Calculated properties

* AgAuTa2S4 in P-3m1: DFT (r2SCAN) Ag-site Vzz -19.4 ×10²¹ V/m², (Vxx − Vyy)/Vzz at the Ag site 0.00, Ta-site Vzz -11.5 ×10²¹ V/m², (Vxx − Vyy)/Vzz at the Ta site 0.00, Ta quadrupolar coupling constant CQ (absolute value) 878 MHz, maximum tantalum nuclear quadrupole resonance (NQR) frequency 188 MHz
* CsRb2MgF5 in Immm: DFT (r2SCAN) conduction-band effective mass 0.58 m_e
* OsO3F2 in P21/c: r2SCAN+rVV10 electron density-of-states effective mass 4.7 m_e, 300 K effective density of conduction-band states NC 2.6e+20 per cm³, energy distance from the lowest conduction band to the next 0.00 eV, effective mass (holes) 9.4 m_e, DOS effective mass m*_DOS (holes) 14 m_e, effective density of states for holes at T = 300 K 1.4e+21 per cm³
* Ca2LaPd4Ga2 in C2/m: DFT (r2SCAN) Ca 3d PDOS at EF (states/eV/Ca atom) 0.28, La 5d PDOS at EF (states/eV/La atom) 0.73, La 4f PDOS at EF (states/eV/La atom) 0.097, Pd 4d PDOS at EF (states/eV/Pd atom) 0.17, Ga 4s PDOS at EF (states/eV/Ga atom) 0.049, Ga 4p PDOS at EF (states/eV/Ga atom) 0.72
* La2MgAu4Ga3 in P-4m2: DFT (r2SCAN) modulus of elasticity in shear 27.8 GPa, modulus of elasticity 75.8 GPa, Poisson's ratio (μ) 0.36, ρ 10.1 g/cm³, B 91.3 GPa, elastic anisotropy index Aᵁ 0.58
* Cs3TbTm2Te6 in C2/m: r2SCAN+rVV10 VB1–VB2 splitting 0.00 eV
* C5H5ClNO4Re in P21/c: r2SCAN+rVV10 Re quadrupolar coupling constant CQ (absolute value) 188 MHz, maximum rhenium nuclear quadrupole resonance (NQR) frequency 52.1 MHz, Cl-site Vzz 37.0 ×10²¹ V/m², (Vxx − Vyy)/Vzz at the Cl site 0.17, Cl quadrupolar coupling constant CQ (absolute value) 73.0 MHz, maximum chlorine nuclear quadrupole resonance (NQR) frequency 36.7 MHz
* Mg6Se5S in C2/m: DFT (r2SCAN) modulus of elasticity in shear 47.9 GPa, modulus of elasticity 116 GPa, Poisson's ratio (μ) 0.21, ρ 3.96 g/cm³, B 68.0 GPa, elastic anisotropy index Aᵁ 0.01